Calculated properties

## InGa3N4 (space group Cm), -3% biaxial strain in the (100) plane
DFT (PBEsol) results
energy relative to the unstrained structure: 26.25 meV per atom
avg. in-plane stress (+ = tension): -11.80 GPa

## cubic iridium antimonide (IrSb₃) (space group No. 204), [111] axis strained uniaxially by -0.8%
DFT (PBEsol) results
energy relative to the unstrained structure: 0.724 meV per atom
uniaxial stress (tension positive): -1.144 GPa